rutile tin(IV) oxide (space group P4$_2$/mnm), fluorine–aluminum defect pair (F$_\text{O}$–Al$_\text{Sn}$), charge +1, spin 1/2, about Cs symmetry, nucleus: O with 1 Al at 2.04 Å and 2 Sn at 2.24 Å, with the most spin
functional: r2SCAN on HSE06 geometries
¹⁷O NQCC: -9.18 MHz
atomic spin population (Voronoi partitioning): 0.705 electrons